We ran SCAN on Fe3Ga (Immm) (uniaxial strain ε = -1% along [010]) and found that its net magnetic moment μ is 1.91 Bohr magnetons per atom. We ran r2SCAN meta-GGA on CoFePt2 (P4/mmm) and found that its net magnetic moment μ is 1.50 Bohr magnetons per atom. When La2MgO6V (R-3) is calculated with r2SCAN meta-GGA, the net magnetic moment μ is 0.10 Bohr magnetons per atom. We ran PBEsol+SOC on rhombohedral perovskite praseodymium orthoaluminate and found that its net magnetic moment μ is 0.39 Bohr magnetons per atom. When CoCu2Ni (I-4m2) is calculated with HSE06 hybrid DFT (remark: doubtful: the cells may be in different spin or electronic states, so their differences needn't come from the stated change), the net magnetic moment μ is 0.71 Bohr magnetons per atom. When MnPtNi2N (P4/mmm) is calculated with r2SCAN meta-GGA, the net magnetic moment μ is 0.19 Bohr magnetons per atom. When BiDy4Pt4Sb3 (P-43m) is calculated with r2SCAN meta-GGA, the net magnetic moment μ is 1.62 Bohr magnetons per atom. When Fe2CoSn3 (Cmmm) is calculated with HSE06 hybrid DFT, the net magnetic moment μ is 1.26 Bohr magnetons per atom.